Computed values

1. non-crystalline SiO₂ on top of a single MoS₂ monolayer, S atom (bonded to 3 Mo at 2.38 to 2.40 Å; 2.2 Å from the defect's centre; 1.6 Å into the monolayer MoS2 from the interface) at an S vacancy with added 2 F (charge 0; 0.8 Å into the monolayer MoS2 from the interface) in a stack: HSE06 on HSE06+D3(BJ) geometries (remark: one small model of the interface) intrinsic-atomic-orbital (IAO) charge of S (ground state) -0.13 e